Simulation summary

Zr3Ga in #59
functional: PBEsol
E_form: -0.31 eV/atom